First-principles data

formula  symmetry  measured  theory  result
titanium dioxide  P3₁21  TiO2 (rutile, P42/mnm): pressure slope of the gap = 11.7 meV/GPa (298 K, direct forbidden edge), bulk modulus = 210 GPa (298 K)  r²SCAN  dE_g/dP 118 meV/GPa; computed band-gap deformation potential dE_g/d ln V -0.93 eV; computed change in the smallest direct energy gap per unit volumetric strain -0.93 eV; bulk modulus −V(∂P/∂V) 7.9 GPa
La2ZnGa10  I4/mmm  -  r²SCAN  unscreened intraband plasma energy 4.95 eV; unscreened plasma energy (minimum over polarisation directions) 2.00 eV; lowest plasmon frequency 13.43 eV; plasmonic quality factor −ε_1/ε_2 at 633 nm 0.22; absorptance averaged over the solar spectrum in the opaque limit 32 %; visible light transmission (VLT) through a 10 nm film 15 %